orthorhombic dichromium boride, +3.6% biaxial strain in the (001) plane, other dimensions held by r2SCAN+rVV10 => density of states N(E) averaged over approximately EF ± 0.4 eV 0.805 states/eV per atom
trigonal LuBaP₂O₈ [P3̄m1], at 2 GPa by HSE => density of states N(E) averaged over approximately EF ± 0.4 eV 0.635 states/eV per atom
TaW2 [P63/mmc] by BEEF-vdW => density of states N(E) averaged over approximately EF ± 0.4 eV 0.823 states/eV per atom
rhombohedral Al₈Y₃Ca [R3m], -2% biaxial strain in the (0001) plane by r²SCAN => density of states N(E) averaged over approximately EF ± 0.4 eV 0.495 states/eV per atom, strain energy 8.811 meV atom⁻¹, mean in-plane stress (negative in compression) -3.611 GPa
triclinic C₈H₆N₂O₂Te₄ [P1̄] by EV93 => density of states N(E) averaged over approximately EF ± 0.4 eV 0.095 states/eV per atom
tetragonal Cd₈AuAg₃Ti₄ [I4/mmm], on the lattice of Ti4Ag3AuZn8 by GGA-PBEsol => density of states N(E) averaged over approximately EF ± 0.4 eV 0.952 states/eV per atom
hexagonal GaTi₃N₂ [P6₃/mmc], at 7.5 GPa by r²SCAN => density of states N(E) averaged over approximately EF ± 0.4 eV 0.452 states/eV per atom
trigonal Ti₂NbCr₃N₆ [P3m1] by DFT-LDA => density of states N(E) averaged over approximately EF ± 0.4 eV 0.602 states/eV per atom, spin polarisation near the Fermi level 28.21 %, largest single-site spin moment (m_max) 1.848 μ_B
trigonal ordered Hf₀.₂₅Zr₀.₇₅P [P3̄m1] by vdW-DF => density of states N(E) averaged over approximately EF ± 0.4 eV 0.315 states/eV per atom
FeNi9Zn2 [P4/mmm] by r²SCAN => density of states N(E) averaged over approximately EF ± 0.4 eV 0.749 states/eV per atom, spin polarisation near the Fermi level -51.70 %, largest single-site spin moment (m_max) 3.122 μ_B
orthorhombic ordered Ti₂MnRh₂AuAl₁.₅Ga₀.₅ [Fmm2], +3% uniaxial strain along [010] by HSE => density of states N(E) averaged over approximately EF ± 0.4 eV 0.256 states/eV per atom
monoclinic Ge₂Pb₇C₃ [Cm] by r2SCAN+rVV10 => density of states N(E) averaged over approximately EF ± 0.4 eV 0.337 states/eV per atom
trigonal Zn₈NbMn₃ [P3m1], at 10 GPa by GGA-PBEsol => density of states N(E) averaged over approximately EF ± 0.4 eV 0.562 states/eV per atom, spin polarisation near the Fermi level -31.05 %, largest single-site spin moment (m_max) 3.053 μ_B
trigonal PdCo₉Fe₂ [P3m1], +2% uniaxial strain along [0001], other dimensions held by GGA-PBEsol => density of states N(E) averaged over approximately EF ± 0.4 eV 1.053 states/eV per atom, spin polarisation near the Fermi level -49.61 %, largest single-site spin moment (m_max) 2.590 μ_B, uniaxial normal stress (compression negative) 7.010 GPa
hexagonal GaAlNp [P6/mmm], +2.4% biaxial strain in the (0001) plane by TM => density of states N(E) averaged over approximately EF ± 0.4 eV 1.195 states/eV per atom, spin polarisation near the Fermi level 31.06 %, largest single-site spin moment (m_max) 3.803 μ_B
hexagonal SnFe₃Te₂ [P6₃/mmc] by rVV10+SOC => density of states N(E) averaged over approximately EF ± 0.4 eV 0.784 states/eV per atom, largest single-site spin moment (m_max) 2.559 μ_B, largest orbital moment magnitude on any atom 0.089 μ_B
trigonal ordered Hf₀.₅Zr₀.₅Sb₀.₅As₀.₅ [P3m1] by AM05 => density of states N(E) averaged over approximately EF ± 0.4 eV 0.294 states/eV per atom
tetragonal InRu₃Ta₈ [P4/mmm] by GGA-PBEsol => density of states N(E) averaged over approximately EF ± 0.4 eV 0.852 states/eV per atom
trigonal ordered TiS₀.₂Se₁.₈ [P3m1] by optB88-vdW => density of states N(E) averaged over approximately EF ± 0.4 eV 0.371 states/eV per atom
orthorhombic Ni₄Pd₃ [Imm2], spins ferromagnetic by GGA-PBEsol => density of states N(E) averaged over approximately EF ± 0.4 eV 1.481 states/eV per atom, spin polarisation near the Fermi level -59.36 %, largest single-site spin moment (m_max) 0.798 μ_B
monoclinic Pt₂La₃CaSi₂ [Pm] by HSE => density of states N(E) averaged over approximately EF ± 0.4 eV 0.568 states/eV per atom
HfTiZr2O2 [P1], at 1.5 GPa by GGA-PBEsol => density of states N(E) averaged over approximately EF ± 0.4 eV 0.403 states/eV per atom
tetragonal Al₃PdMn₂ [P4/mmm], spins alternating (110) planes by MS-PBEl => density of states N(E) averaged over approximately EF ± 0.4 eV 0.564 states/eV per atom, largest single-site spin moment (m_max) 2.662 μ_B
rhombohedral IrBa₄Se₆ [R3̄c] by GGA-PBEsol => density of states N(E) averaged over approximately EF ± 0.4 eV 0.617 states/eV per atom